DFT results

Calculations on the reaction Hf(NMe2)4 → HfC8H24N4(H)* (in which the surface's O-H bond parts, with what it took from the surface in brackets; Hf(NMe2)4 = tetrakis(dimethylamido)hafnium) at a full inhibitor layer of pinacolborane (bound by HBpin + H* → BC6H12O2* + H2; 3.3 per nm²) on amorphous HfO2 with 6.7 OH per 100 Å² of surface (1.19 nm² cell) with HSE06-D3(BJ)//r²SCAN+rVV10 (remark: not checked against measurements; a higher saddle may lie on the way; one patch of a glass that a learned potential made) yield a transition-state energy (relative to the separated reactants) of 2.85 eV and an activation barrier (from the adsorbed state) of 3.53 eV.
With r²SCAN+rVV10, we obtain for the reaction Ru(EtCp)2 → C14H17Ru* + H* (by C-H scission; Ru(EtCp)2 = bis(ethylcyclopentadienyl)ruthenium) at a full inhibitor layer of (dimethylamino)dimethyl(3,3,3-trifluoropropyl)silane (bound by SiMe2(C2H4CF3)(NMe2) → SiC7H15NF3* + ½ H2; 1.9 per nm²), less one molecule per cell, on bare Ru(0001) surface (1.57 nm² cell) (remark: not checked against measurements; an unconfirmed saddle) a transition-state energy (relative to the separated reactants) of -1.12 eV, an activation barrier (from the adsorbed state) of 0.62 eV and a shift of the transition-state energy by the inhibitor (inhibited less uninhibited surface, each at its best site) of 1.17 eV.
Calculations on the reaction Hf(NMe2)4 → C8H23HfN4* + H* (by C-H scission; Hf(NMe2)4 = tetrakis(dimethylamido)hafnium) at a full inhibitor layer of CF3C2H4SH (bound by CF3C2H4SH → C3H4SF3* + ½ H2; 6.1 per nm²) on bare W(110) surface (1.48 nm² cell) with r²SCAN+rVV10 (remark: not checked against measurements; from a constrained structure, not a true saddle) yield a transition-state energy (relative to the separated reactants) of 7.22 eV, an activation barrier (from the adsorbed state) of 7.83 eV and a shift of the transition-state energy by the inhibitor (inhibited less uninhibited surface, each at its best site) of 10.84 eV.